Relaxed structures from a DFT study of C on Si's site near the interface of Al2O3 on 4H-SiC(0001)

They can include metastable forms and reference structures, such as a clean host or a free molecule. Learned potentials proposed many of the starting structures, and made any amorphous part.

A periodic cell (Al100C151H8O162Si149), relaxed in HSE06:
570
Lattice="10.6706 11.0892 0 -11.5242 11.0892 0 0.2194 0.2714 24.2736" pbc="T T T"
C -3.359 11.88 0.125
C 7.74 11.88 0.125
C -0.783 3.08 0.234
C -3.794 3.741 0.216
C -4.624 6.649 0.225
C 0.426 8.205 0.21
C -5.525 9.621 0.184
C 5.575 9.621 0.189
C -1.208 14.167 0.227
C -4.222 14.83 0.216
C -7.254 15.522 0.18
C 3.846 15.522 0.182
C -5.052 17.739 0.232
C 0 19.295 0.202
C 0.048 0.089 0.285
C -7.678 7.512 0.281
C 3.419 7.513 0.29
C -2.431 8.907 0.257
C -8.52 10.475 0.274
C 2.579 10.476 0.276
C -0.38 11.175 0.288
C -6.363 12.604 0.319
C 4.738 12.603 0.324
C -2.857 19.997 0.259
C 2.203 2.332 0.371
C 1.28 5.235 0.378
C -1.647 5.974 0.433
C 1.779 13.422 0.373
C 0.855 16.32 0.368
C -2.074 17.064 0.432
Si -2.502 2.516 0.798
Si -6.369 6.187 0.771
Si 4.728 6.186 0.776
Si -4.215 8.395 0.793
Si 6.883 8.396 0.799
Si -5.052 11.35 0.804
Si 6.048 11.349 0.81
Si -2.927 13.606 0.793
Si -5.929 14.356 0.849
Si 0.448 1.836 0.889
Si -3.376 5.444 0.906
Si 1.693 7.014 0.876
Si -7.189 9.206 0.907
Si 3.911 9.207 0.913
Si -10.234 9.896 0.884
Si 0.865 9.896 0.887
Si -2.106 10.676 0.855
Si 8.992 10.677 0.858
Si 0.024 12.925 0.884
Si 5.171 14.355 0.851
Si -3.803 16.533 0.908
Si 1.265 18.101 0.867
Si 2.625 4.051 1.005
Si -1.193 7.697 0.992
Si -8.046 12.158 0.986
Si 3.054 12.158 0.99
Si 2.2 15.14 1.004
Si -1.619 18.787 0.99
Si -0.401 4.738 1.065
Si -0.827 15.826 1.057
C -2.506 2.522 2.73
C -6.37 6.226 2.709
C 4.727 6.224 2.712
C -4.2 8.437 2.711
C 6.898 8.438 2.719
C -5.065 11.386 2.721
C 6.035 11.386 2.731
C -2.931 13.611 2.721
C 0.483 1.804 2.784
C -3.374 5.47 2.792
C 1.741 6.969 2.781
C -1.224 7.706 2.846
C -7.218 9.206 2.778
C 3.883 9.206 2.786
C -10.192 9.926 2.778
C 0.908 9.925 2.778
C -2.08 10.668 2.751
C 9.016 10.668 2.758
C -8.062 12.148 2.828
C 3.039 12.148 2.833
C 0.058 12.893 2.778
C -5.932 14.36 2.751
C 5.169 14.359 2.756
C -3.801 16.56 2.793
C 1.314 18.058 2.775
C -1.65 18.797 2.846
C 2.608 4.025 2.852
C -0.389 4.742 2.894
C 2.184 15.114 2.85
C -0.813 15.831 2.886
Si -1.237 1.304 3.399
Si -2.111 4.235 3.438
Si -5.088 4.998 3.39
Si 3.038 5.761 3.419
Si -2.945 7.204 3.405
Si 5.178 7.948 3.363
Si -5.922 7.95 3.356
Si -8.92 8.693 3.413
Si 2.18 8.692 3.416
Si -0.805 9.442 3.416
Si -3.787 10.163 3.365
Si 7.31 10.162 3.381
Si -6.764 10.912 3.408
Si 4.338 10.911 3.419
Si -9.776 11.647 3.424
Si 1.323 11.648 3.419
Si -1.662 12.393 3.389
Si -4.639 13.121 3.356
Si 6.458 13.118 3.37
Si -7.62 13.878 3.439
Si 3.479 13.88 3.438
Si -2.535 15.324 3.431
Si -5.515 16.085 3.392
Si 2.611 16.85 3.415
Si -3.371 18.294 3.409
Si -1.231 20.532 3.423
Si 0.902 3.511 3.467
Si 0.053 6.48 3.466
Si 0.477 14.601 3.461
Si -0.374 17.569 3.463
C -1.234 1.307 5.299
C 0.905 3.514 5.34
C -2.099 4.252 5.325
C -5.084 5.003 5.288
C 3.038 5.748 5.309
C 0.052 6.478 5.341
C -2.945 7.216 5.296
C -5.929 7.957 5.267
C 5.172 7.951 5.274
C -8.916 8.693 5.307
C 2.183 8.692 5.309
C -0.804 9.444 5.303
C -3.79 10.169 5.259
C 7.307 10.167 5.283
C -6.778 10.912 5.29
C 4.323 10.911 5.305
C -9.768 11.649 5.314
C 1.328 11.649 5.307
C -1.658 12.396 5.287
C -4.645 13.129 5.257
C 6.45 13.125 5.279
C -7.628 13.87 5.322
C 3.472 13.872 5.32
C 0.481 14.603 5.335
C -2.522 15.339 5.316
C -5.511 16.087 5.29
C 2.61 16.837 5.307
C -0.376 17.566 5.338
C -3.371 18.304 5.301
C -1.228 20.534 5.312
Si 0.474 1.786 5.942
Si 2.615 4.02 5.939
Si -0.384 4.748 5.949
Si -3.378 5.496 5.926
Si -6.354 6.239 5.919
Si 4.746 6.233 5.927
Si -1.237 7.717 5.924
Si 6.873 8.447 5.92
Si -4.224 8.453 5.899
Si -7.207 9.191 5.92
Si 3.895 9.183 5.926
Si -10.19 9.925 5.944
Si 0.904 9.924 5.931
Si -2.092 10.672 5.907
Si 9.009 10.671 5.926
Si -5.068 11.406 5.876
Si 6.03 11.4 5.917
Si -8.055 12.14 5.936
Si 3.039 12.142 5.927
Si 0.049 12.878 5.933
Si -2.949 13.616 5.917
Si 8.147 13.618 5.933
Si -5.916 14.359 5.921
Si 5.182 14.367 5.922
Si 2.19 15.108 5.938
Si -0.81 15.836 5.944
Si -3.801 16.58 5.921
Si 1.33 18.06 5.946
Si -1.663 18.805 5.931
Si 1.76 6.97 5.95
C -5.074 11.408 7.737
C 0.481 1.785 7.821
C 2.615 4.021 7.817
C -0.385 4.751 7.831
C -3.372 5.513 7.814
C 4.747 6.23 7.816
C 1.756 6.963 7.835
C -1.236 7.723 7.803
C 6.868 8.449 7.808
C -4.228 8.466 7.785
C -7.21 9.2 7.82
C 3.888 9.185 7.822
C 0.904 9.92 7.814
C -2.097 10.677 7.794
C 9.008 10.674 7.813
C 6.021 11.4 7.803
C -8.05 12.143 7.824
C 3.037 12.146 7.809
C 0.053 12.878 7.814
C -2.954 13.616 7.803
C 8.143 13.627 7.824
C -5.91 14.357 7.81
C 5.185 14.376 7.812
C 2.19 15.105 7.822
C -0.808 15.834 7.827
C -3.79 16.586 7.8
C 4.315 17.332 7.806
C 1.329 18.054 7.828
C -1.663 18.809 7.808
C 0.487 21.007 7.832
Si -0.81 3.014 8.438
Si -1.663 6.005 8.445
Si -4.654 6.753 8.432
Si 0.471 8.194 8.45
Si 8.573 8.946 8.443
Si -2.522 8.952 8.417
Si -5.494 9.719 8.409
Si -0.383 11.15 8.425
Si -3.407 11.89 8.416
Si 7.715 11.896 8.446
Si -6.321 12.616 8.434
Si 4.75 12.645 8.424
Si -9.326 13.384 8.44
Si 1.764 13.378 8.443
Si -1.248 14.098 8.43
Si -4.208 14.876 8.448
Si -7.193 15.583 8.438
Si 3.9 15.605 8.44
Si -2.088 17.086 8.442
Si 3.034 18.563 8.446
Si 1.326 5.237 8.468
Si 3.465 7.457 8.459
Si 5.595 9.678 8.461
Si -8.489 10.434 8.492
Si 2.606 10.425 8.45
Si 6.884 14.89 8.465
Si 0.902 16.326 8.459
Si -5.066 17.808 8.451
Si 0.043 19.281 8.459
Si -0.797 22.232 8.451
C -0.812 2.997 10.315
C -1.655 6.029 10.32
C -4.667 6.811 10.322
C 0.472 8.186 10.345
C -2.525 8.96 10.305
C 8.564 8.954 10.319
C -5.455 9.888 10.302
C -0.41 11.14 10.306
C -3.576 11.841 10.315
C 7.695 11.899 10.342
C -6.186 12.502 10.326
C 4.748 12.663 10.296
C -9.293 13.388 10.315
C -1.284 14.063 10.309
C -7.173 15.539 10.326
C 3.905 15.61 10.338
C -2.073 17.098 10.311
C -5.059 17.801 10.332
C 3.034 18.589 10.332
C -0.788 22.214 10.338
C -3.775 3.847 10.39
C 1.316 5.222 10.379
C 3.459 7.443 10.357
C 5.581 9.678 10.369
C 2.594 10.437 10.354
C -8.493 10.451 10.43
C 1.765 13.383 10.353
C -4.188 14.902 10.354
C 0.901 16.308 10.363
C 0.045 19.261 10.35
C -5.086 11.394 10.818
Si 0.516 1.775 10.89
Si 2.635 4.015 10.945
Si -0.433 4.736 10.947
Si 4.772 6.2 10.938
Si -4.236 8.547 10.904
Si -7.169 9.24 10.936
Si 0.882 9.907 10.948
Si -2.159 10.691 10.889
Si 9.001 10.671 10.916
Si 3.058 12.166 10.949
Si 0.033 12.865 10.892
Si -3.018 13.571 10.894
Si 8.144 13.623 10.905
Si -5.85 14.305 10.912
Si 5.197 14.38 10.927
Si 2.199 15.107 10.945
Si -0.848 15.818 10.933
Si 4.316 17.359 10.933
Si -3.351 5.633 11.015
Si 1.746 6.941 10.968
Si -1.247 7.745 10.954
Si 6.864 8.43 10.993
Si 3.873 9.178 10.956
Si 5.982 11.41 10.977
Si -7.978 12.197 11.012
Si -3.742 16.637 11.029
Si 1.327 18.036 10.965
Si -1.683 18.816 10.959
Si 0.473 20.963 11.005
O -5.098 11.351 12.236
H 0.557 1.748 12.363
H 4.749 6.181 12.426
H 0.06 12.812 12.367
H 4.308 17.329 12.422
O -0.646 4.658 12.524
O 9.074 10.716 12.548
O -2.042 10.756 12.522
O -0.939 15.756 12.517
O 2.805 4.121 12.613
O -3.288 5.965 12.608
O 1.803 6.929 12.626
O -1.405 7.955 12.607
O 6.877 8.284 12.589
O -4.281 8.594 12.609
O -6.976 9.148 12.553
O 3.763 9.293 12.604
O 0.862 9.72 12.595
O 5.779 11.496 12.618
O 3.208 12.251 12.624
O -7.961 12.577 12.577
O -3.076 13.526 12.559
O 8.049 13.54 12.569
O -5.82 14.324 12.577
O 5.195 14.275 12.598
O 2.365 15.091 12.628
O 1.395 17.946 12.623
O -1.826 18.96 12.611
O 0.395 20.673 12.642
O -3.54 16.798 12.658
Al -5.503 9.882 13.147
Al -3.009 7.5 13.547
Al 4.26 10.859 13.486
Al -7.421 14.018 13.492
Al 3.612 13.961 13.546
Al -3.455 18.506 13.551
Al -1.672 3.917 13.719
Al 2.002 8.501 13.665
Al -0.954 9.478 13.675
Al -1.982 12.161 13.723
Al 6.499 13.381 13.709
Al -2.132 15.211 13.673
Al -1.375 20.426 13.722
Al 9.194 12.023 13.795
Al -4.597 13.517 13.78
Al 1.379 19.402 13.802
Al 2.582 5.406 13.938
Al 2.124 16.413 13.965
O -1.201 13.711 14.143
O -0.68 2.494 14.155
O 10.538 11.005 14.421
O -0.653 11.135 14.412
O -3.337 3.743 14.55
O -2.463 8.966 14.601
O -8.534 9.82 14.572
O 2.715 10.124 14.596
O -3.599 12.092 14.565
O 7.57 12.081 14.61
O 4.704 12.965 14.617
O -6.269 13.135 14.633
O -3.732 14.876 14.602
O -2.894 20.001 14.615
O 3.96 4.397 14.723
O 2.873 7.073 14.717
O 3.515 15.413 14.742
O 0.456 8.803 14.764
Al -9.922 10.986 14.838
O 2.385 18.044 14.759
O -0.127 19.56 14.828
O -5.676 10.139 14.937
Al 1.065 11.008 14.868
O 1.581 12.716 14.891
O 1.297 4.495 14.962
O -9.444 12.679 14.986
O 0.836 15.577 14.985
Al 0.78 2.734 15.108
O -1.295 5.098 15.069
O 5.162 10.432 15.131
Al 0.266 13.837 15.082
O -1.731 16.324 15.07
O -3.399 6.82 15.22
O -3.9 17.89 15.242
Al -3.096 5.114 15.692
Al -3.54 16.226 15.74
Al -7.246 9.514 15.826
Al 6.697 11.148 15.777
Al -4.399 11.159 15.788
Al 0.168 5.435 15.978
Al -0.266 16.547 16.006
Al 3.821 9.589 16.051
Al -2.935 8.392 16.231
Al 4.322 12.431 16.248
Al -6.821 12.522 16.159
Al -3.382 19.445 16.227
Al 4.031 15.437 16.428
Al -7.07 15.474 16.408
Al 2.832 7.143 16.475
Al 2.451 18.192 16.514
O 0.959 6.873 16.584
Al 0.376 8.607 16.594
O -10.474 10.568 16.589
O 0.577 10.647 16.624
O -0.591 13.431 16.648
O -0.099 2.341 16.668
O -6.518 7.933 16.731
O 5.818 15.427 16.741
Al -0.043 19.621 16.667
O 4.52 7.986 16.825
O 2.3 8.858 16.835
O -7.537 11.034 16.774
O -5.293 15.437 16.765
O 0.601 17.888 16.752
O -8.738 8.799 16.864
O -3.695 10.024 16.924
O 7.373 9.993 16.911
O -5.162 12.423 16.866
O 5.984 12.446 16.88
O 3.483 11.084 17.023
O -1.382 8.46 17.14
O 3.634 13.822 17.14
O -7.481 13.858 17.137
O -1.838 19.476 17.176
O -2.202 5.052 17.315
O 3.248 5.518 17.262
O -2.64 16.13 17.335
O 2.863 16.572 17.288
Al 0.301 0.852 17.527
O 0.366 4.677 17.634
Al -0.189 11.998 17.576
O -0.093 15.73 17.647
O -3.791 7.441 17.694
Al -9.045 10.408 17.721
Al -4.694 13.992 17.684
Al 6.441 14.007 17.685
O -4.248 18.51 17.72
Al -1.038 3.536 17.756
Al 1.929 10.418 17.848
Al -1.504 14.619 17.758
O -3.011 13.669 18.079
O 8.123 13.681 18.06
Al -5.465 7.758 18.155
Al 5.617 7.761 18.205
O -9.588 12.127 18.279
Al 1.888 5.146 18.422
Al -2.452 6.461 18.353
O 1.426 12.157 18.376
Al 1.431 16.266 18.393
Al -2.886 17.554 18.366
O 9.718 11.21 18.549
O 0.584 9.047 18.628
O -1.426 11.195 18.568
Al -8.237 13.2 18.591
Al 2.843 13.19 18.585
O 0.143 20.078 18.617
Al -3.978 10.287 18.695
Al 7.124 10.287 18.69
O -5.551 9.445 18.871
O 5.547 9.458 18.899
Al -1.197 9.069 18.978
Al -1.619 20.115 18.99
O 2.365 3.529 19.217
O 1.936 14.63 19.197
O -0.479 2.637 19.274
O -8.372 9.967 19.265
O 2.71 9.961 19.337
O -0.913 13.685 19.252
O -1.28 7.233 19.413
Al -2.379 12.52 19.407
Al 8.748 12.523 19.384
O -5.371 14.522 19.356
O 5.752 14.535 19.351
O -1.715 18.298 19.443
O -5.732 6.449 19.492
O 5.346 6.438 19.516
O 6.963 11.883 19.536
O -6.917 12.243 19.455
O 4.174 12.263 19.487
O -2.904 9.289 19.624
O 8.204 9.296 19.622
O -4.164 11.876 19.557
O 1.696 6.413 19.683
Al -6.78 10.428 19.671
Al 4.311 10.454 19.675
O 1.281 17.509 19.688
O -2.965 5.509 19.764
Al 1.779 8.411 19.846
O -3.406 16.588 19.773
Al 1.369 19.506 19.808
Al -4.62 5.106 19.937
Al -5.059 16.183 19.942
Al 0.993 2.848 20.148
Al 0.572 13.928 20.117
Al -5.609 13.111 20.45
Al 5.487 13.138 20.457
O -7.712 8.132 20.607
O 3.36 8.101 20.637
Al -1.669 6.291 20.922
Al -2.104 17.364 20.939
Al -6.667 6.882 21.032
O -0.89 9.686 20.974
O -10.006 12.444 21.025
O 1.085 12.457 21.049
O -1.312 20.759 20.983
Al 4.426 6.872 21.061
O 0.681 4.185 21.22
O -1.919 12.224 21.209
O 9.188 12.215 21.198
O 0.246 15.265 21.199
Al 1.509 5.813 21.437
Al -2.584 9.18 21.42
Al 8.512 9.178 21.424
O -6.591 10.316 21.434
O 4.504 10.306 21.439
Al 1.079 16.896 21.424
O 1.367 9.102 21.526
Al -0.373 11.345 21.5
Al 10.728 11.333 21.494
O 0.951 20.186 21.501
O 3.42 5.457 21.611
O -7.116 13.623 21.598
O 3.992 13.644 21.608
O 3.002 16.561 21.605
O -0.073 6.848 21.73
O -2.817 7.393 21.719
O -0.502 17.925 21.742
O -3.247 18.479 21.729
O -4.652 5.137 21.775
O -5.374 7.862 21.848
O -4.327 13.416 21.791
O 6.778 13.42 21.788
O -5.089 16.221 21.784
O 5.721 7.86 21.858
O -1.853 4.698 22.02
Al -8.072 9.322 22.047
O -3.841 10.346 21.976
O 7.256 10.347 21.973
O -2.283 15.776 22.024
Al 3.024 9.324 22.054
Al -8.552 12.522 22.134
Al 2.552 12.533 22.135
Al -3.276 12.019 22.386
Al 7.828 12.02 22.378
Al -3.441 3.951 22.521
Al -0.012 8.533 22.528
Al -5.357 9.578 22.494
Al 5.741 9.58 22.498
Al -3.874 15.036 22.522
Al -0.435 19.617 22.512
Al -4.217 6.775 22.569
Al -7.581 15.141 22.623
Al 3.516 15.157 22.623
Al -4.647 17.861 22.577
Al -0.685 15.308 22.744
Al -0.264 4.232 22.756
O -8.337 10.957 23.047
O 2.764 10.965 23.05
O -7.56 8.064 23.146
O -1.744 9.145 23.134
O -11.125 11.46 23.145
O -2.172 20.241 23.137
O 2.607 2.811 23.189
O 1.221 5.277 23.24
O 3.534 8.063 23.155
O -0.036 11.438 23.15
O 2.187 13.905 23.193
O 0.805 16.348 23.229
H -6.171 12.87 23.499
H 4.931 12.87 23.504
H -1.375 6.294 23.619
H -1.802 17.384 23.618
